DFT results

We ran LDA on CrNaF<sub>6</sub>(0 0 1) surface (Fm-3m) (12.2 Å thick film) and found that its net magnetic moment μ is 0.12 μ_B/atom.
When a film, in (101) orientation, of Co<sub>4</sub>Fe<sub>2</sub>CGe<sub>2</sub> (thickness ≈ 12 Å, indexed as {111} in the underlying cubic cell) is calculated with PBEsol (remark: doubtful), the net magnetic moment μ is 0.23 μ_B/atom.
When a film, in (11-20) orientation, of RhTiGe (ca. 9 Å thick, in the ordered crystal's own setting, outermost Rh sites occupied by Co) is calculated with PBEsol, the net magnetic moment μ is 0.16 μ_B/atom.
When Al<sub>2</sub>EuGe<sub>2</sub>(11-20) surface (P-3m1) (8.4 Å thick film) is calculated with PBEsol, the net magnetic moment μ is 1.40 μ_B/atom.
We ran HISS on ZnNi<sub>4</sub>O<sub>5</sub> (C2/m) (remark: not the ground state) and found that its net magnetic moment μ is 0.80 μ_B/atom.
We ran vdW-DF-C09 on Ga<sub>5</sub>Mn<sub>2</sub>Ti (I4/mmm) and found that its net magnetic moment μ is 0.58 μ_B/atom.
We ran PBEsol+SOC on CrWMoNbN<sub>2</sub> (P4mm) and found that its net magnetic moment μ is 0.27 μ_B/atom.
When Al<sub>2</sub>Fe<sub>3</sub>B<sub>2</sub>(1 0 0) surface (Cmmm) (4.3 Å thick film) is calculated with HSE12, the net magnetic moment μ is 1.16 μ_B/atom.
We ran PBEsol on Ni<sub>3</sub>CoFe<sub>2</sub>(10-10) surface (P-3m1) (4.3 Å thick film) and found that its net magnetic moment μ is 1.58 μ_B/atom.
We ran r2SCAN on VTa<sub>2</sub>O<sub>6</sub>(11-20) surface (P-31m) (5.2 Å thick film) and found that its net magnetic moment μ is 0.33 μ_B/atom.
When an isolated sheet of MnPbBr<sub>4</sub> (P2/m) (3L) is calculated with LDA, the net magnetic moment μ is 0.83 μ_B/atom.
We ran HSE06 on ZnMn<sub>2</sub>C(10-10) surface (P6<sub>3</sub>/mmc) (12.2 Å thick film) and found that its net magnetic moment μ is 1.53 μ_B/atom.
We ran r2SCAN on an isolated sheet of Mn<sub>2</sub>MgCl<sub>6</sub> (C2/m) (1 layer thick) (remark: not the ground state) and found that its net magnetic moment μ is 1.11 μ_B/atom.
We ran HSE06 on the (0 0 1) facet of westerveldite (FeAs) (8.9 Å thick film) (remark: not the ground state) and found that its net magnetic moment μ is 1.15 μ_B/atom.
When the (11-20) surface of KTmS2 (R-3m) (6.0 Å film) is calculated with PBEsol, the net magnetic moment μ is 0.50 μ_B/atom.
We ran optB88-vdW on Mn<sub>2</sub>SrF<sub>6</sub>(10-11) surface (P-31m) (7.0 Å thick film) and found that its net magnetic moment μ is 1.11 μ_B/atom.